r2SCAN+rVV10 gives a Lu substitutional on Ta in TaBiBa2O6 (space group R-3, No. 148) (1/4 substitution) a largest atomic spin magnetic moment of 0.178 Bohr magnetons.